Computed values

We ran r2SCAN, of the electrons alone, at long wavelengths on lithium thallium fluoride (Li3TlF6) (space group R3, rhombohedral) and found that its refractive index is 1.547 and its birefringence is 0.020.
When Sc2(SCN)4S (space group C2/m, monoclinic) is calculated with LDA, of the electrons alone, at long wavelengths, the refractive index is 2.391 and the birefringence is 0.842.
We ran r2SCAN, of the electrons alone, at long wavelengths on potassium bismuth titanium oxide (KBiTi2O6) (space group P1, triclinic) and found that its refractive index is 2.359 and its birefringence is 0.140.
When LuAgZnS3 (space group R3m) is calculated with r2SCAN, of the electrons alone, the refractive index is 2.411 and the birefringence is 0.096.